Calculated properties

Compound & System & Method & Remark & Result \\
\hline
aqueous oxidation of the Si-Si bond of SiH2(OH)-Si(SiH3)(GeH3)2 (a cluster model of SiGe) by HO2⁻ & 3 further explicit waters, etchant at 1 mol/L, multistep oxidation & LC-ωPBE-D3(BJ)/SMD//B3LYP-D4 & this method missed its lab check & free energy of the pre-reaction complex with respect to the isolated reactants at 25 °C -3.4 kJ mol⁻¹; first transition-state free energy referenced to the reactants at infinite separation (silicon–oxygen bond formation, 25 °C) 28.4 kJ mol⁻¹; relative Gibbs energy of the intermediate adduct (25 °C, separated reactants taken as zero) 1.8 kJ mol⁻¹; TS2 free energy relative to the sum of the isolated reactants (Si-O forms as Si-Si and O-O break with H transfer, T = 25 °C) 51.3 kJ mol⁻¹; relative Gibbs energy of the post-reaction complex (25 °C, separated reactants as zero) -501.7 kJ mol⁻¹ \\
HfO₂ (Pca2₁) doped with Si at 6.25% of the cation sublattice & (001) film at -2% biaxial strain, one quasi-random Hf30Si2O64 cell, single domain, axis 1 the long one and 3 along the polarization as counted from fluorite & DFT (PBEsol) & not checked against measurements & elastic constant C11 368 GPa; elastic constant C22 361 GPa; elastic constant C33 401 GPa; elastic constant C23 146 GPa; elastic constant C13 126 GPa; elastic constant C12 148 GPa \\
CH₃C(CH₂)C(CH₂)CH₂* on Ru(101̄5) & - & rev-vdW-DF2 & - & shortest C-Ru distance (adsorbate C, surface Ru) 2.15 Å; longest C-C bond length in the adsorbate 1.50 Å \\
hydroxylated bixbyite In₂O₃(111) surface with 3.4 bridging OH groups per nm² & C atom (in C3H9Si; bonded to 3 H and Si; one of 3 alike) of the adsorbed product of the step O-H* + SiMe3(NMe2) → O-SiMe3* + HNMe2, coverage 0.56 per nm² & r²SCAN+rVV10 & the product may have lower forms & smallest bond length d(C–H) 1.09 Å; length of the longest carbon–hydrogen bond 1.10 Å; bond distance R(C–Si) 1.88 Å; z coordinate relative to the highest non-hydrogen atom of the slab without adsorbate 1.4 Å \\
clean m-HfO₂(1̄11) & etch step COF2(g) → COF (on 1 Hf and 1 O) + F (on 1 Hf) (COF2 breaking its C-F bond), 1.31 nm² cell & ωB97M-V//r²SCAN+rVV10 & not checked against measurements & ΔE_ads before reaction (negative if bound) -0.84 eV; E(product) − E(separated reactants) -3.14 eV \\
polar orthorhombic ZrO₂ & manganese interstitial (Mnᵢ) & DD-RSH-CAM & this charge state isn't settled & shortest Mn–O bond length, q = +5 1.84 Å; shortest Mn–O bond length, q = +4 1.84 Å; shortest Mn–O bond length, q = +3 1.86 Å; shortest Mn–O bond length, q = +2 1.96 Å; shortest Mn–O bond length, q = +1 1.98 Å; shortest Mn–O bond length, q = 0 1.96 Å \\
diffusion of the interstitial H along the (114)[1-10] symmetric tilt grain boundary in C11b WSi2 & - & DFT (PBEsol) & not checked against measurements & energy change on moving the defect from bulk WSi₂ to the boundary (negative if energetically favourable) -1.04 eV \\
2×1-reconstructed Si(100) with both atoms of each dimer terminated by one H apiece & reaction Si-H* + Ge2H6 → Si-GeH2(GeH3)* + H2, 1.18 nm² cell, gas at 10 Pa & transition-state theory on optB88-vdW//r²SCAN+rVV10 & r2SCAN+rVV10 missed its lab check on sticking probabilities; with estimated vibrations & log10 of the first-order rate constant for reaction of the adsorbed species, in s⁻¹, at 250 °C -7.0 \\
gaseous SF2Br & name: bromodifluorosulfur & B2GP-PLYP-D3(BJ)//ωB97X-D3(BJ) & not checked against measurements & vertical ionization potential 10.37 eV; vertical EA 2.50 eV; adiabatic electron affinity 3.56 eV; anion vertical electron detachment energy (VEDE) 4.21 eV \\
amorphous InGaZnO₄ surface with an OH density of 6.9 nm⁻² & MoO2Cl2 adsorbed on a full inhibitor layer of aniline (bound by aniline + OH* → C6H6N* + H2O; 4.3 per nm²), 1.16 nm² cell, gas at 10 Pa & transition-state theory on optB88-vdW//r²SCAN+rVV10 & not checked against measurements; one patch of a glass that a learned potential made; the slab has a lower form; with estimated vibrations & log10 of the equilibrium fractional coverage by the intact molecule at 400 °C, ignoring reactions -7.9 \\
amorphous mixed oxide of indium, gallium and zinc in the atomic proportions 2:2:1 & O atom (bonded to 2 In and 1 Zn; 2.57 Å from the defect) at interstitial H (charge -1; as H on metal; nearest metals Ga at 1.6 Å, In at 2.5 Å, Zn at 3.3 Å, Zn at 3.3 Å and In at 3.3 Å) & HSE06 on r²SCAN geometries & such values missed their lab check; a learned potential made the glass; usually not the lowest form at this charge & C_Q(¹⁷O) 6.51 MHz \\
non-crystalline HfO₂ layer over a non-crystalline InGa₃Zn₂O₈ underlayer & mean line of the regular O atoms inside the amorphous HfO2 in a stack & PBEsol on HSE06 geometries & one small model of the interface & 1σ site-to-site variation in initial-state ΔBE(O 1s) 0.21 eV \\
N(CH₃)₂ group transfer from adsorbed Al(N(CH₃)₂)(CH₃) to the Al-terminated Al₃Ti(110) surface leaving adsorbed Al(CH₃) & - & r²SCAN+rVV10//rev-vdW-DF2 & this method puts whole depositions too far uphill & reaction energy E_rxn, non-interacting separate adsorbates 0.25 eV \\
the gas-phase dissociative electron attachment e⁻ + Se(CF3)2 → Se(CF3)⁻ + CF3 & - & PBE0-D3(BJ)//ωB97X-D3(BJ) & not checked against measurements & thermochemical onset at 0 K -0.26 eV \\
Ge & zinc interstitial (Znᵢ) & G₀W₀@r²SCAN + r²SCAN relaxation energies & an unsure finite-size correction; a charge may not be stable; a lower state may be missing; spin-orbit coupling matters here, and is left out; not converged with the cell's size; not checked against measurements & (+1/+2) defect level above the top of the valence band 0.10 eV \\
gaseous Hf(SiH3)(OMe)3 & name: trimethoxo(silyl)hafnium & ωB97X-D3(BJ) & - & internuclear separation R(Hf–Si) 2.730 Å; r(Hf-O) (center to ligand) 1.917 Å; O–Hf–O valence angle 114 degrees; θ_O-Hf-Si 105 degrees \\